B2NP (R3m)
functional: PET-MAD-S 1.6 (machine-learned potential)
lowest ω_opt(Γ) (< 0 if imaginary): 198.1 1/cm

CoAsO4 (C2/m)
functional: rVV10
lowest ω_opt(Γ) (< 0 if imaginary): 214.4 1/cm

Ti5MoMn6 (Immm)
functional: PBEsol
lowest ω_opt(Γ) (< 0 if imaginary): 156.2 1/cm

ordered PbS0.2Se0.8 (I4/m)
functional: PET-OMat-S (machine-learned potential)
lowest ω_opt(Γ) (< 0 if imaginary): -34.91 1/cm

HfNb11 (Cmmm)
functional: PBEsol
lowest ω_opt(Γ) (< 0 if imaginary): 85.70 1/cm

Bi3SbS2Te4 (Pm)
functional: rVV10
lowest ω_opt(Γ) (< 0 if imaginary): 16.90 1/cm

TaMo2 (P4/mmm)
functional: EAM (force field)
lowest ω_opt(Γ) (< 0 if imaginary): 83.97 1/cm

Ca2Ti2SnO8 (C2/m)
functional: rigid-ion Morse (force field)
lowest ω_opt(Γ) (< 0 if imaginary): 117.6 1/cm

AgAuPdSn (F-43m)
functional: PET-OMat-S (machine-learned potential)
lowest ω_opt(Γ) (< 0 if imaginary): 83.29 1/cm

Hf4O (Fdd2)
functional: MACE-MPA-0 (machine-learned potential)
lowest ω_opt(Γ) (< 0 if imaginary): 58.22 1/cm

TaSn2S4Se2 (C2/m)
functional: rVV10
lowest ω_opt(Γ) (< 0 if imaginary): -38.79 1/cm

Ta8Nb3 (C2/m)
functional: PET-OMat-S (machine-learned potential)
lowest ω_opt(Γ) (< 0 if imaginary): 67.55 1/cm

TlHfSe2Cl (P2_1/m)
functional: PBEsol
lowest ω_opt(Γ) (< 0 if imaginary): 24.77 1/cm

V2MoAu (P4/nmm)
functional: PET-OMat-S (machine-learned potential)
lowest ω_opt(Γ) (< 0 if imaginary): 50.95 1/cm

Sc4CoCu3 (P4/mmm)
functional: PBEsol
lowest ω_opt(Γ) (< 0 if imaginary): 74.50 1/cm

Co2Ni3 (I4/mmm)
functional: SevenNet-l3i5 (machine-learned potential)
lowest ω_opt(Γ) (< 0 if imaginary): 131.5 1/cm

YTi2S4I (P4/mmm)
functional: PBEsol
lowest ω_opt(Γ) (< 0 if imaginary): 40.64 1/cm

CaRhGeSi2 (I4mm)
functional: PBEsol
lowest ω_opt(Γ) (< 0 if imaginary): 115.4 1/cm

Ba4CaTe5 (R-3m)
functional: PBEsol
lowest ω_opt(Γ) (< 0 if imaginary): 35.97 1/cm

LiZrRhSn (F-43m)
functional: PET-OMAD-S (machine-learned potential)
lowest ω_opt(Γ) (< 0 if imaginary): 162.1 1/cm

CaTi2Ir3 (P4/mmm)
functional: PBEsol
lowest ω_opt(Γ) (< 0 if imaginary): 64.55 1/cm

RbKSe5 (Cm)
functional: PBEsol
lowest ω_opt(Γ) (< 0 if imaginary): 49.55 1/cm

SrLa2SnO6 (P21/c)
functional: PBEsol
lowest ω_opt(Γ) (< 0 if imaginary): 52.07 1/cm

Hg2SiS4 (I-42m)
functional: PET-OMat-S (machine-learned potential)
lowest ω_opt(Γ) (< 0 if imaginary): 22.89 1/cm